| compound | symmetry | case | theory | lattice thermal conductivity [W m-1 K-1] | phonon thermal conductivity of the isotopically pure crystal [W m-1 K-1] | polycrystalline lattice thermal conductivity (100 nm grain size) [W m-1 K-1] | lattice thermal diffusivity (D_lat) [mm²/s] | heat capacity at constant volume (Cv) [MJ/(m³ K)] | anharmonic phonon line width in % of frequency (heat-capacity-weighted average) |
|---|---|---|---|---|---|---|---|---|---|
| SrMgP₂O₇ | P2₁/c | at 300 K | r2SCAN | 2.2 | 2.2 | 1.9 | 1.0 | 2.13 | 2.0 |